Calculated properties

We ran HSE on t-phase Hf0.5Zr0.5O2 (space group P42/nmc) with 12.5 cation% La and 12.5 cation% Nb (stress-free, one quasi-random Hf12Zr12La4Nb4O64 cell) (remark: not checked against measurements; the tetragonal cell is distorted, and is tetragonal only on average) and found that its calculated band gap (counting any defect levels) is 4.80 eV.

We ran HSE06 on r2SCAN+rVV10 geometries on polar orthorhombic (Pca21) ZrO2 with La on 6.25% of the cation sites and compensating vacancies on 1.56% of the O sites ((111) film at -3% biaxial strain, one quasi-random Zr30La2O63 cell) (remark: not checked against measurements) and found that its calculated band gap (counting any defect levels) is 5.09 eV.

We ran HSE06 on r2SCAN+rVV10 geometries on single-layer In2Se3 (α-In2Se3 prototype) (at -4% biaxial strain, relaxed from a polar start, fourfold metal below and sixfold above) (remark: not checked against measurements; another form is lower than the polar one) and found that its calculated band gap is 1.58 eV.

When polar orthorhombic Hf0.5Zr0.5O2 (space group 29) with cation-site Mg at 3.12% and compensating O vacancies on 1.56% of the O sublattice ((111) film at -2% biaxial strain, one quasi-random Zr16Hf15MgO63 cell) is calculated with r2SCAN+rVV10 (remark: not checked against measurements), the calculated band gap (counting any defect levels) is 4.13 eV.

We ran HSE06 on r2SCAN+rVV10 geometries on AlN (wurtzite) ((0001) film at +2% biaxial strain, lowest unconstrained path found for polarization reversal in 48 formula units) and found that its calculated band gap (at the transition state) is 4.86 eV.

When a perovskite cell of 8 SrTiO3 units with 4 of its strontium atoms replaced by calcium (one quasi-random cell, (110) film at -2% biaxial strain, space group Pm) is calculated with DD-PBE0 on r2SCAN+rVV10 geometries (remark: not checked against measurements; for one orientation of the dopants), the calculated band gap is 3.69 eV.

We ran HSE06 on r2SCAN+rVV10 geometries on wurtzite-structure AlN with 16.7% of its cation sites occupied by Sc ((0001) film at -2% biaxial strain, one quasi-random Al40Sc8N48 cell, lowest unconstrained path found for polarization reversal in 48 formula units) and found that its calculated band gap (at the transition state) is 4.75 eV.

We ran HSE06 on r2SCAN+rVV10 geometries on wurtzite AlN with Zn on 16.7% of the cation sites and Zr on 16.7% of the cation sites (stress-free, one quasi-random Al32Zn8Zr8N48 cell, lowest unconstrained path found for polarization reversal in 48 formula units) and found that its calculated band gap (at the transition state) is 2.75 eV.

When t-phase HfO2 (space group P42/nmc) with 6.25 cation% Ce (clamped to the polar phase's (001) plane at -2% biaxial strain, in its own lowest orientation, one quasi-random Hf30Ce2O64 cell) is calculated with r²SCAN (remark: not checked against measurements), the calculated band gap (counting any defect levels) is 2.59 eV.

We ran HSE06 on r2SCAN+rVV10 geometries on polar orthorhombic ZrO2 (space group 29) with cation-site Lu at 6.25% and compensating O vacancies on 1.56% of the O sublattice (stress-free, one quasi-random Zr30Lu2O63 cell, uniform polarization reversal with oxygen crossing the cation planes, through Pbcm) and found that its calculated band gap (at the transition state) is 4.56 eV.

When Ca/Ta co-doped rocksalt GaN with 16.7% Ca and 8.33% Ta on the cation sites (stress-free, one quasi-random Ga36Ca8Ta4N48 cell) is calculated with HSE06 on r2SCAN+rVV10 geometries (remark: this method missed its lab check), the calculated band gap (counting any defect levels) is 2.79 eV.

We ran LDA on antipolar orthorhombic (Pbca) ZrO2 with Ga on 12.5% of the cation sites and Nb on 12.5% of the cation sites (stress-free, one quasi-random Zr24Ga4Nb4O64 cell) (remark: not checked against measurements) and found that its calculated band gap (counting any defect levels) is 3.05 eV.

We ran HSE06 on r2SCAN+rVV10 geometries on the ferroelectric orthorhombic phase of HfO2 with 12.5% Ce on cation sites, the dopants in a cluster of adjacent sites (stress-free, Hf28Ce4O64 cell) (remark: not checked against measurements) and found that its calculated band gap (counting any defect levels) is 3.90 eV.

When TiO2 in the rutile structure with Ge occupying 1 of the Ti sites in 8 formula units ((001) film at -2% biaxial strain, space group C2/m) is calculated with DD-PBE0 on r2SCAN+rVV10 geometries (remark: not checked against measurements), the calculated band gap is 3.12 eV.

When a (110)-oriented rock-salt MgO/CaO superlattice (1 and 1 cation planes in turn, stress-free, space group P4/mmm) is calculated with r2SCAN+rVV10 (remark: not checked against measurements), the calculated band gap is 4.11 eV.

When Ti-doped m-Hf0.5Zr0.5O2 (P21/c), 18.8 cat% Ti (stress-free, one quasi-random Hf13Zr13Ti6O64 cell) is calculated with GGA-PBEsol (remark: not checked against measurements), the calculated band gap (counting any defect levels) is 2.94 eV.

We ran LDA on antipolar orthorhombic (Pbca) Hf0.5Zr0.5O2 (clamped to the polar phase's (111) plane at +2% biaxial strain, in its own lowest orientation, one quasi-random Hf16Zr16O64 cell) (remark: not checked against measurements) and found that its calculated band gap is 3.84 eV.

When antipolar o-ZrO2 (Pbca) with 6.25% of cation sites occupied by Y and 6.25% by Ta (clamped to the polar phase's (001) plane at +2% biaxial strain, in its own lowest orientation, one quasi-random Zr28Y2Ta2O64 cell) is calculated with HSE06 on r2SCAN+rVV10 geometries (remark: not checked against measurements), the calculated band gap (counting any defect levels) is 5.13 eV.

When Pca2₁ ZrO2:N (3.12% anion-site substitution, 1.56% of O sites vacant for charge compensation) ((111) film at +2% biaxial strain, Zr32O61N2 cell) is calculated with HSE06 on r2SCAN+rVV10 geometries (remark: not checked against measurements), the calculated band gap (counting any defect levels) is 4.58 eV.

When polar orthorhombic (Pca21) ZrO2 with Ga on 3.12% of the cation sites and F on 1.56% of the anion sites (stress-free, one quasi-random Zr31GaO63F cell, uniform polarization reversal with oxygen crossing the cation planes, through Pbcm) is calculated with HSE06 on r2SCAN+rVV10 geometries, the calculated band gap (at the transition state) is 5.49 eV.

When tetragonal P42/nmc Hf0.5Zr0.5O2 with Zn substituting 3.12% of the cation sites and charge-compensating vacancies on 1.56% of the O sites (stress-free, one quasi-random Zr16Hf15ZnO63 cell) is calculated with GGA-PBEsol (remark: not checked against measurements), the calculated band gap (counting any defect levels) is 4.07 eV.

We ran LDA on tetragonal P42/nmc Hf0.5Zr0.5O2 with Fe substituting 6.25% of the cation sites and charge-compensating vacancies on 1.56% of the O sites (stress-free, one quasi-random Hf15Zr15Fe2O63 cell) (remark: not checked against measurements) and found that its calculated band gap (counting any defect levels) is 0.92 eV.

We ran HSE06 on r2SCAN+rVV10 geometries on TiO2 in the rutile structure with La on 4 of the Ti sites and vacancies on 2 of the O sites in 8 formula units (lowest arrangement found, stress-free, space group Cc) (remark: not checked against measurements; the rutile cell is probably only metastable; the rutile cell is partly reconstructed) and found that its calculated band gap is 4.56 eV.

We ran HSE06 on r2SCAN+rVV10 geometries on (Sr, Zr) co-doped layered hexagonal GaN with 8.33% Sr and 8.33% Zr on the cation sites, layers held flat (stress-free, one quasi-random Ga40Sr4Zr4N48 cell) (remark: this method missed its lab check) and found that its calculated band gap (counting any defect levels) is 2.22 eV.